Calculated properties

triclinic LiS8 in P-1 by HISS -> calculated VBM–CBM gap 0.0 eV
orthorhombic SiC in Imm2, -1.6% (100) biaxial strain by LC-ωPBE -> calculated VBM–CBM gap 6.4 eV; vs observed: unstrained SiC (3C): band gap = 2.3 eV (indirect; same value listed for 0 K and room temperature)
Rb2LiBi in Cmcm, +1% biaxial strain in the (001) plane by r2SCAN -> calculated VBM–CBM gap 0.7 eV
rhombohedral ordered Cd0.25Zn0.75Te in R3m by r2SCAN -> calculated VBM–CBM gap 1.4 eV
cubic Ce3GaO in Pm-3m by MS-PBEl -> calculated VBM–CBM gap 0.0 eV
tetragonal HgPbSe2 in P-4m2, +3% (110) biaxial strain by LDA -> calculated VBM–CBM gap 0.0 eV
monoclinic CoSr2I6 in C2/m by PBEsol+DMFT -> calculated VBM–CBM gap 3.9 eV
orthorhombic GaTeS in Cmcm, at p = 4.5 GPa by HSE06 -> calculated VBM–CBM gap 0.0 eV
trigonal Hf3Pt2SSe9 in P3m1 by rev-vdW-DF2 -> calculated VBM–CBM gap 0.2 eV
MgZrCuZn in F-43m by HISS -> calculated VBM–CBM gap 0.0 eV
tetragonal Tl3BiSe4 in I4/mmm by LDA -> calculated VBM–CBM gap 0.0 eV
hexagonal LiNbO2 in P63/mmc by WC -> calculated VBM–CBM gap 1.6 eV